Simulation summary

CoTiI₆ (#12) by r2SCAN+U+rVV10 shifted to the HSE06 gap -> calculated onset above band gap 0.19 eV, onset of direct absorption at 10 per μm 1.99 eV, direct absorption at 589 nm 24 per μm, efficiency of an ideal solar cell 0.5 μm thick by direct absorption 23.7 %
PbPa₂Se₆ (#162) by r2SCAN shifted to the HSE06 gap + SOC -> calculated onset above band gap 0.26 eV, onset of direct absorption at 10 per μm 1.99 eV, direct absorption at 589 nm 15 per μm, efficiency of an ideal solar cell 0.5 μm thick by direct absorption 25.3 %
HfTi₂Ni₄Sb₄ (#121) by r2SCAN shifted to the HSE06 gap -> calculated onset above band gap 0.57 eV, onset of direct absorption at 10 per μm 1.69 eV, direct absorption at 589 nm 57 per μm, efficiency of an ideal solar cell 0.5 μm thick by direct absorption 16.8 %
TiCl₃ (#12) by r2SCAN+U+rVV10 shifted to the HSE06 gap -> calculated onset above band gap 0.08 eV, onset of direct absorption at 10 per μm 4.59 eV, direct absorption at 589 nm 0.00 per μm, efficiency of an ideal solar cell 0.5 μm thick by direct absorption 6.2 %
Rb₂CrCl₄F₂ (#69) by r2SCAN+U+rVV10 shifted to the HSE06 gap -> calculated onset above band gap 0.86 eV, onset of direct absorption at 10 per μm 4.11 eV, direct absorption at 589 nm 0.017 per μm, efficiency of an ideal solar cell 0.5 μm thick by direct absorption 6.6 %
Cs₂RbAlAs₂ (#72) by r2SCAN+rVV10 shifted to the HSE06 gap -> calculated onset above band gap 0.49 eV, onset of direct absorption at 10 per μm 2.31 eV, direct absorption at 589 nm 8.0 per μm, efficiency of an ideal solar cell 0.5 μm thick by direct absorption 18.7 %
CdInF3 (C2/m) by r2SCAN+rVV10 shifted to the HSE06 gap -> calculated onset above band gap 0.78 eV, onset of direct absorption at 10 per μm 2.86 eV, direct absorption at 589 nm 0.00 per μm, efficiency of an ideal solar cell 0.5 μm thick by direct absorption 9.8 %
KEu(CO3)2 (C2/c) by r2SCAN shifted to the HSE06 gap -> calculated onset above band gap 0.00 eV, onset of direct absorption at 10 per μm 2.81 eV, direct absorption at 589 nm 0.00 per μm, efficiency of an ideal solar cell 0.5 μm thick by direct absorption 8.2 %
Sr₈Sb₅Br (#82) by r2SCAN+rVV10 shifted to the HSE06 gap -> calculated onset above band gap 0.24 eV, onset of direct absorption at 10 per μm 2.17 eV, direct absorption at 589 nm 6.8 per μm, efficiency of an ideal solar cell 0.5 μm thick by direct absorption 23.9 %
Bi₂PoO₄Se (#123) by r2SCAN shifted to the HSE06 gap + SOC -> calculated onset above band gap 0.74 eV, onset of direct absorption at 10 per μm 1.91 eV, direct absorption at 589 nm 19 per μm, efficiency of an ideal solar cell 0.5 μm thick by direct absorption 13.6 %
CaCoCmO4 (I4mm) by r2SCAN+U shifted to the HSE06 gap -> calculated onset above band gap 0.33 eV, onset of direct absorption at 10 per μm 3.47 eV, direct absorption at 589 nm 0.00 per μm, efficiency of an ideal solar cell 0.5 μm thick by direct absorption 5.3 %
YbHCl (#129) by r2SCAN shifted to the HSE06 gap + SOC -> calculated onset above band gap 0.08 eV, onset of direct absorption at 10 per μm 2.48 eV, direct absorption at 589 nm 0.00 per μm, efficiency of an ideal solar cell 0.5 μm thick by direct absorption 16.4 %
Sc3O3N (P21/m) by r2SCAN shifted to the HSE06 gap -> calculated onset above band gap 0.72 eV, onset of direct absorption at 10 per μm 3.48 eV, direct absorption at 589 nm 0.00 per μm, efficiency of an ideal solar cell 0.5 μm thick by direct absorption 3.7 %
K3LiIrO4 (C2/c) by r2SCAN shifted to the HSE06 gap -> calculated onset above band gap 0.07 eV, onset of direct absorption at 10 per μm 3.03 eV, direct absorption at 589 nm 0.00 per μm, efficiency of an ideal solar cell 0.5 μm thick by direct absorption 4.3 %
K₂MgSnTe₄ (#121) by r2SCAN+rVV10 shifted to the HSE06 gap -> calculated onset above band gap 0.77 eV, onset of direct absorption at 10 per μm 2.61 eV, direct absorption at 589 nm 0.094 per μm, efficiency of an ideal solar cell 0.5 μm thick by direct absorption 10.7 %
LaCrRuO₆ (#2) by r2SCAN+U shifted to the HSE06 gap -> calculated onset above band gap 0.00 eV, onset of direct absorption at 10 per μm 2.27 eV, direct absorption at 589 nm 0.00 per μm, efficiency of an ideal solar cell 0.5 μm thick by direct absorption 18.4 %
Ba₃YTi₂O₈ (#2) by r2SCAN+U shifted to the HSE06 gap -> calculated onset above band gap 0.08 eV, onset of direct absorption at 10 per μm 1.42 eV, direct absorption at 589 nm 4.0 per μm, efficiency of an ideal solar cell 0.5 μm thick by direct absorption 27.9 %
Ga2SbAs (I-42d) by r2SCAN+rVV10 shifted to the HSE06 gap -> calculated onset above band gap 0.10 eV, onset of direct absorption at 10 per μm 2.27 eV, direct absorption at 589 nm 6.4 per μm, efficiency of an ideal solar cell 0.5 μm thick by direct absorption 28.8 %
BaNiC₂ (#38) by r2SCAN shifted to the HSE06 gap -> calculated onset above band gap 0.36 eV, onset of direct absorption at 10 per μm 1.79 eV, direct absorption at 589 nm 34 per μm, efficiency of an ideal solar cell 0.5 μm thick by direct absorption 22.7 %
NaAc₃Co₂O₉ (#150) by r2SCAN+U shifted to the HSE06 gap -> calculated onset above band gap 0.29 eV, onset of direct absorption at 10 per μm 2.83 eV, direct absorption at 589 nm 0.00 per μm, efficiency of an ideal solar cell 0.5 μm thick by direct absorption 9.1 %
Rb₄RuO₄ (#87) by r2SCAN shifted to the HSE06 gap -> calculated onset above band gap 0.03 eV, onset of direct absorption at 10 per μm 3.17 eV, direct absorption at 589 nm 0.00 per μm, efficiency of an ideal solar cell 0.5 μm thick by direct absorption 5.0 %
Ba₆AsP₂Cl₃ (#12) by r2SCAN+rVV10 shifted to the HSE06 gap -> calculated onset above band gap 0.03 eV, onset of direct absorption at 10 per μm 2.49 eV, direct absorption at 589 nm 7.2 per μm, efficiency of an ideal solar cell 0.5 μm thick by direct absorption 26.2 %
PbHgI₂ (#160) by r2SCAN shifted to the HSE06 gap + SOC -> calculated onset above band gap 0.12 eV, onset of direct absorption at 10 per μm 2.55 eV, direct absorption at 589 nm 3.1 per μm, efficiency of an ideal solar cell 0.5 μm thick by direct absorption 26.7 %
BiCuOTe (#129) by r2SCAN shifted to the HSE06 gap -> calculated onset above band gap 0.46 eV, onset of direct absorption at 10 per μm 1.59 eV, direct absorption at 589 nm 29 per μm, efficiency of an ideal solar cell 0.5 μm thick by direct absorption 8.6 %